Simulation summary

Calculations on gaseous Sc(OMe) (name: methoxoscandium) with ωB97M-V without VV10//ωB97X-D3(BJ) yield a dipole moment of 0.43 D.

Calculations on the reaction RuO4 → RuO3* + O* at a full inhibitor layer of pivalic acid (bound by tBuCOOH → C5H9O2* + ½ H2; 3.4 per nm²) on bare Cu(111) (1.48 nm² cell, gas at 10 Pa) with transition-state theory on r2SCAN+rVV10 (remark: not checked against measurements; from a constrained structure, not a true saddle; the inhibitors move aside, over an unknown barrier; the product can fall back, so it assumes a further step that takes 1 s; with estimated vibrations) yield a log10 of the net rate per site in s⁻¹ at 150 °C, ignoring competing reactions of -5.2, a log10 of the net rate per site in s⁻¹ at 250 °C, ignoring competing reactions of -4.1 and a log10 of the net rate per site in s⁻¹ at 350 °C, ignoring competing reactions of -3.3.

With r2SCAN+rVV10, we obtain for tricarbonyl(cycloheptatriene)molybdenum adsorbed on clean molybdenum (110) surface (1.12 nm² supercell) (remark: the adsorbed molecule has a nearly broken bond) a shortest Mo_mol···Mo_surf contact of 2.72 Å, a minimum C(molecule)–Mo(surface) distance of 2.20 Å, a minimum O(molecule)–Mo(surface) distance of 2.12 Å, a percentage elongation of the most stretched Mo-C bond of the adsorbate of 48 % and a net Bader charge of the adsorbed molecule of -2.90 e.

Calculations on an isolated pair of neutral Ge and Os atoms (lowest electronic state found, relative to the separate atoms) with scalar-relativistic CCSD(T) (remark: not checked against measurements; lacks spin-orbit coupling, which matters here; less sure, as one determinant describes the pair poorly) yield an energy relative to the separated atoms at R = 1.3 Å of 44.79 eV.

Calculations on interstitial O at the coincidence interface of Si-terminated CoSi2(111) with β-Si3N4(0001) (one solute per 0.49 nm² of interface, lattice-matched at 4:1 surface cells with a 0° twist, mismatch strain of -1.2% and -1.2% taken up by Si3N4) with DFT (PBEsol) (remark: the same calculation in r2SCAN missed its lab check; an idealized interface, with no sites tried inside the Si3N4; the fracture surfaces are metastable) yield a Rice-Wang change in cleavage work per impurity atom (negative when embrittling), impurity left on the CoSi2 side of the cleaved interface of 0.55 eV.

Calculations on gaseous Sn(O)Me⁻ (singlet, anion of: methyloxotin) with ωB97X-D3(BJ) yield a Sn–O interatomic distance of 1.876 Å, a Sn–C interatomic distance of 2.251 Å and a θ_C-Sn-O of 101 deg.

Calculations on a 3-atom Cu cluster on bare cubic TaN(100), distorted (unreacted with the surface) with RPBE (remark: the same calculation in r2SCAN+rVV10 missed its lab check; a soft, vacancy-free slab, unlike the real crystal) yield an energy of the heaped or upright form less the flat-lying form of 0.28 eV.

With HSE06 hybrid DFT, we obtain for interstitial H near the interface of amorphous Al2O3 on amorphous InGa3Zn2O8 (1.3 Å into the amorphous InGa3Zn2O8 from interface 2, bonded to 1 O at charge +1, bonded to 1 Ga + 1 In at charge -1) (remark: one site in one model; one charge is only metastable; this method missed its lab check) a (+1/0) charge transition level above the VBM of amorphous InGa3Zn2O8 of 5.63 eV, a conduction band minimum of amorphous InGa3Zn2O8 minus the (+1/0) charge transition level of -2.77 eV, a (+1/0) charge transition level above the VBM of amorphous Al2O3 of 5.25 eV and a conduction band minimum of amorphous Al2O3 minus the (+1/0) charge transition level of 0.19 eV.

With harmonic transition-state theory on rev-vdW-DF2, we obtain for CH3NCCH2(ads) → CH3NC(ads) + CH2(ads) on RhSi(011) with Si termination, MnP structure type, axes b < a < c (remark: this method missed its lab check on barriers) a lg(k_fwd/s⁻¹) at 200 °C of 0.0, a lg(k_fwd/s⁻¹) at 300 °C of 2.3, a lg(k_fwd/s⁻¹) at 400 °C of 4.0, a log10 of the reverse rate constant in s⁻¹ at 300 °C, per site at unit coverages of 8.9 and a log10 of the reaction probability per gas-surface collision at 300 °C of 0.0.

With DFT (PBEsol), we obtain for Cu_3 supported on α-cristobalite SiO2(101) at a surface NH2 coverage of 4.9 nm⁻² (adsorbed without reacting with the surface) (remark: the same calculation in r2SCAN+rVV10 missed its lab check; may include a change of the surface itself; the surface is metastable, as it has a lower form; the flat form isn't level) an energy of the heaped or upright form less the flat-lying form of -0.11 eV.

Calculations on an In atom (with a share of the trapped electrons; neighbours O at 2.12, 2.19, 2.21 and 2.30 Å; nearest metal In at 2.99 Å; 3.92 Å from the defect) at interstitial H (charge -1; as a hydroxyl; nearest metals In at 2.6 Å, In at 2.7 Å, In at 2.7 Å, In at 3.2 Å and In at 3.2 Å) in amorphous In2O3 with HSE06 ΔSCF on r2SCAN geometries (remark: not checked against measurements; a learned potential made the glass; it may ionize in a larger cell; metals trap two of the electrons, and in HSE06 such forms are almost never as stable as charge +1; includes a lasting rearrangement of the glass; without the cell's charged background, about 0.2 eV higher per unit of positive charge) yield a ΔBE(In 3d) relative to the In mean in the defect-free film of -0.65 eV.

With RPBE, we obtain for a single Rh adatom at a B step (with a triangular microfacet), with Sn in every second site of its edge, of Rh(111) (remark: the adatom is metastable, as it's lower once it enters or rearranges the surface; the added element's arrangement is assumed) an E(step foot) − E(terrace) of -0.750 eV.

Calculations on interstitial O in cristobalite-like GeSe2 (I-42d) (in the growth that favours it most, with chemical potentials relative to the elements of -2.4 eV for O) with r2SCAN+rVV10 with HSE06 band edges (remark: a lower state may be missing; the defect may not keep this charge in a larger cell; not checked against measurements) yield a formation energy at the VBM for charge state +3 of 1.64 eV.

Calculations on the reaction Si-Si + HF → Si-F + H-Si of one molecule with one Si-Si bond in hydrogenated amorphous silicon, with 10% H (modelled as H12Si108) (at one 2.45 Å bond picked for a low transition state, with the attacked Si bonded to 4 Si, and the leaving Si to 4 Si at angles of 102°, 114° and 118° to the bond) with r2SCAN on r2SCAN+rVV10 geometries (remark: not checked against measurements; a learned potential made the glass; some cells of the glass have a lower form) yield a relative energy ΔE of the reactant complex (free gas + empty glass = 0) of -0.08 eV.

Calculations on gas-phase ligand exchange between Ir(CH2CHCH2)(CO)3 and Si2H6 to form IrH(CO)3 and CH2CHCH2SiH2SiH3 with PW6B95-D3(BJ) on a saddle from the learned potential OrbMol-v2 (remark: not checked against measurements; DFT didn't confirm this saddle) yield an electronic energy of the transition state for step 1 of 2 on the singlet pathway relative to the separated reactants of 20.9 kJ/mol.

Calculations on the band of the wag of SH2 bonded to Zn (the lower in wavenumber of 2 such; 3 modes per cell) on ZB ZnS(110) at a coverage of 1 H2S per top-layer Zn (2/3 as H2S*, 1/3 as SH* + H*) (cell area 1.2 nm²) with r2SCAN+rVV10 yield a minimum harmonic wavenumber among the band's modes of 496 cm⁻¹ and a harmonic wavenumber of the highest mode in the band of 515 cm⁻¹.

With r2SCAN on r2SCAN+rVV10 geometries, we obtain for a freestanding (100)-oriented tetragonal ZrO2 (P42/nmc) thin film with a thickness of 8 cation layers (orientation given in the axes of a 3.6 × 3.6 × 5.2 Å cell, both faces clean) (remark: not checked against measurements; the film left that phase as it relaxed, and what it became depends on the search) a slab energy in excess of the bulk crystal divided by the total area of both surfaces of 1.312 J m⁻², a total energy relative to the bulk m-phase (P21/c) of 462.7 meV per cation and an absolute difference in E_vac between the top and bottom surfaces of 0.00 eV.

With r2SCAN meta-GGA, we obtain for H_i at the 90° Si-core Shockley partial in the basal plane of silicon carbide (SiC) (P6_3mc, hexagonal) (4H polytype, Burgers vector 1/3⟨1-100⟩, line along ⟨11-20⟩, glide plane (0001), core structure: glide set, with the double-period reconstruction, one defect per 12.3 Å of line) (remark: this method missed its lab check in Si) a binding energy to the dislocation (positive = attractive) at a Fermi level 0.48 eV above the VBM of 1.49 eV and a binding energy to the dislocation (positive = attractive) at a Fermi level 2.4 eV above the VBM of 0.74 eV.

With PBE0-D3(BJ)//ωB97X-D3(BJ), we obtain for the gas-phase dissociative electron attachment e⁻ + TaEtCl3 → TaEtCl2 + Cl⁻ (remark: not checked against measurements; a ground state's spin is unsure) a thermochemical threshold at 0 K of 1.14 eV.

With r2SCAN meta-GGA, we obtain for polar orthorhombic (Pca21) Hf0.5Zr0.5O2 with Sc on 3.12% of the cation sites and P on 3.12% of the cation sites (stress-free, one quasi-random Hf15Zr15ScPO64 cell, single domain, axis 1 the long one and 3 along the polarization as counted from fluorite) (remark: not checked against measurements) an elastic stiffness constant C44 of 85 GPa, an elastic stiffness constant C55 of 74 GPa and an elastic stiffness constant C66 of 112 GPa.

With r2SCAN-D4//ωB97X-D3(BJ), we obtain for the gas-phase reaction HF + SiH(NH2)3 → H2 + SiF(NH2)3 (second reactant: a molecular model of a hydride on nitride; surface modeled: silicon nitride) (remark: not checked against measurements) an enthalpy of the singlet transition state relative to the separated reactants at 298 K of 56.9 kJ/mol.

Calculations on H at a vacancy trap on the Ti sublattice of Ti2CN (I4_1/amd, tetragonal) (H coordinated by 1 C) with RPBE on rescaled r2SCAN geometries (remark: not checked against measurements) yield an E_b of interstitial H to the vacancy (no ZPE, E_b > 0 for attraction) of 1.80 eV and an energy released when the vacancy captures an interstitial H atom (positive if exothermic, with r²SCAN zero-point correction) of 1.87 eV.

Calculations on the gas-phase dissociation AsH(NHMe)2 → AsH(NHMe) + NHMe with ωB97M-V//ωB97X-D3(BJ) (remark: not checked against measurements) yield an energy required to break the bond at T = 0 K of 2.57 eV.

Calculations on a free-standing (001) slab of monoclinic (P21/c) HfO2 with 6 cation layers (2×1 cell, bare, doped with 2 Y for Hf and 1 O vacancy per 53 Å² cell, dopants in the second cation layer) with r2SCAN+rVV10 (remark: not checked against measurements; includes a move of the O vacancy to the surface; the k-mesh can miss a band edge) yield an IP (surface near the dopants) of 6.29 eV, an IP (far surface) of 7.41 eV, an electron affinity E_ea of the film face nearer the dopant atoms of 2.76 eV, an electron affinity (E_vac − E_C), far face of 3.88 eV and a calculated energy gap (counting any surface states) of 3.53 eV.